We ran rev-vdW-DF2 on a (110) film of ScAg (about 10 Å thick) and found that its work function is 3.8 eV.

We ran GGA-PBE on the (010) face of TaTi$_2$C$_3$ (tantalum titanium carbide) (Immm) (8.8 Å film) and found that its work function is 3.9 eV.

We ran GGA-PBEsol on the (10$\bar{1}$0) face of TaMoN$_2$ (tantalum molybdenum nitride) (P$\bar{3}$m1) (9.9 Å film) and found that its work function is 4.3 eV.

When the (11$\bar{2}$0) face of NbCrAlC (niobium chromium aluminum carbide) (P$\bar{6}$m2) (4.5 Å film) is calculated with r²SCAN, the work function is 3.7 eV.

We ran GGA-PBE on ordered Sn$_{0.5}$Ge$_{0.5}$(0001) surface (R$\bar{3}$m) (14.4 Å film, hydrogen-capped) and found that its work function is 4.6 eV.

When the (100) face of Pt-Cu-Al compound Pt$_2$CuAl$_6$ (I4/mmm) (8.3 Å film) is calculated with GGA-PBE, the work function is 4.5 eV.

We ran GGA-PBEsol on the (110) face of Pt-Ni-Al compound PtNiAl$_2$ (P4/mmm) (4.2 Å film) and found that its work function is 5.0 eV.

When a sheet of MoReS$_4$ (molybdenum rhenium sulfide) (Pm) (2 layers) is calculated with PBE+D3(BJ), the work function is 4.4 eV.

We ran LDA on Heusler NbNi$_2$Al(110) surface (8.4 Å film) and found that its work function is 4.2 eV.

When the (001) surface of theta-CuGa2 (P4/mmm) (5.8 Å film) is calculated with PW91, the work function is 4.4 eV.

When a (001) film of HfTa2Si6 (about 13 Å thick ({0001} on the underlying hexagonal axes), with Pt for the outermost Si) is calculated with GGA-PBE, the work function is 4.8 eV.

We ran rev-vdW-DF2 on neutral Ta on the W site in a sheet of ordered Ta$_{0.5}$Nb$_{0.5}$WS$_4$ (36-atom cell) and found that its work function is 6.0 eV.

We ran GGA-PBEsol on the (11$\bar{2}$0) face of Pt-Pd-Bi compound PtPd$_2$Bi$_3$ (R$\bar{3}$c) (3.7 Å film) and found that its work function is 4.7 eV.

We ran r²SCAN on the (11$\bar{2}$0) face of breithauptite (NiSb) (P6$_3$/mmc) (7.8 Å film) and found that its work function is 4.8 eV.

We ran RPBE on a sheet of WSSe (R3m) (4 layers) (remark: doubtful) and found that its work function is 3.1 eV.

We ran GGA-PBE on the (100) face of CoNiSi (cobalt nickel silicide) (Pmn2$_1$) (7.4 Å film) and found that its work function is 4.9 eV.